- copper magnesium indium selenide (CuMg2InSe4) [I-42m, #121], bands: hse06, direction: fastest, kelvin: 300, field: 100, length: 50: ensemble Monte Carlo (on r²SCAN's valleys corrected by HSE06) electron ⟨v⟩ over the first 50 nm travelled at F = 100 kV/cm 2.80 10⁷ cm/s, electron drift mobility in the field direction from Monte Carlo simulation 820 cm2/V·s
- CdZn2Se3 [Cc]: ensemble Monte Carlo (on r²SCAN's valleys corrected by HSE06) electron ⟨v⟩ over the first 50 nm travelled at F = 100 kV/cm 3.59 10⁷ cm/s, electron vd (100 kV/cm) 0.81 10⁷ cm/s
- Zn3BeSe4 [P-43m]: ensemble Monte Carlo (on r²SCAN's valleys corrected by HSE06) electron ⟨v⟩ over the first 50 nm travelled at F = 100 kV/cm 2.83 10⁷ cm/s, electron vd (100 kV/cm) 1.06 10⁷ cm/s
- zinc beryllium sulfide (Zn4BeS5) [I-4m2, #119]: ensemble Monte Carlo (on r²SCAN's valleys corrected by HSE06) electron ⟨v⟩ over the first 50 nm travelled at F = 100 kV/cm 1.76 10⁷ cm/s, electron vd (100 kV/cm) 1.74 10⁷ cm/s
- CaHg2Se2S [Cmc2_1, #36], bands: hse06, direction: fastest, kelvin: 300, field: 100, length: 50, mass: 0.097: ensemble Monte Carlo (on r²SCAN's valleys corrected by HSE06, with an input set by hand) (remark: with an input chosen by hand) electron ⟨v⟩ over the first 50 nm travelled at F = 100 kV/cm 3.34 10⁷ cm/s, electron drift mobility in the field direction from Monte Carlo simulation 610 cm2/V·s
- chalcopyrite BeSnAs2, bands: hse06, direction: fastest, kelvin: 300, field: 100, length: 50, mass: 0.06, height: 0.43: ensemble Monte Carlo (on r²SCAN's valleys corrected by HSE06, with an input set by hand) (remark: with an input chosen by hand, with couplings borrowed from higher states) electron ⟨v⟩ over the first 50 nm travelled at F = 100 kV/cm 4.54 10⁷ cm/s, electron drift mobility in the field direction from Monte Carlo simulation 5400 cm2/V·s
- lithium tin nitride (Li2SnN2) [P-3m1, #164]: ensemble Monte Carlo (on r²SCAN's valleys corrected by HSE06) electron ⟨v⟩ over the first 50 nm travelled at F = 100 kV/cm 1.60 10⁷ cm/s, electron vd (100 kV/cm) 1.71 10⁷ cm/s
- MgHgSe2 [I-42d], bands: hse06, direction: fastest, kelvin: 300, field: 100, length: 50: ensemble Monte Carlo (on r²SCAN's valleys corrected by HSE06) electron ⟨v⟩ over the first 50 nm travelled at F = 100 kV/cm 2.72 10⁷ cm/s, electron drift mobility in the field direction from Monte Carlo simulation 460 cm2/V·s